Calculated properties

1. ZrW2(100) on top of tetragonal HfO2(100): r²SCAN+rVV10 minimum distance across the interface d_min 1.97 Å, potential step due to the interface dipole 1.28 eV